Compound & Symmetry & System & Functional & Remark & Metastable (0/−) CTL above the VBM [eV] \\
\hline
HfO2 & Pca21 & Mg on Hf's site next to Ti on Hf's site & DFT (r2SCAN) & the host may rearrange around Mg_Hf–Ti_Hf(0) & 0.85 \\